crystal, space group, case, theory, E_vac − E_F [eV], experiment
trigonal WMoN2 (11-20) surface, P3m1, 4.4 Å film, GGA-PBEsol, 3.7, -
TiN (titanium mononitride), -, "(001) slab, 6.3 Å film", r²SCAN, 2.8, TiN (Fm-3m): work function 3.9 eV (device electrode)